Simulation summary

crystal; symmetry; method; result
NiPdCo2Fe4; Amm2; HSE06; magnetic moment 2.17 μB/atom
Ruddlesden–Popper Cd2K3F7; I4/mmm; HSE06; calculated band gap 5.35 eV